Computed values

DFT (PBE) predicts that orthorhombic BGaO2S (space group Ima2) has a hole effective mass mh* harmonically averaged over directions of 3.428 m_e.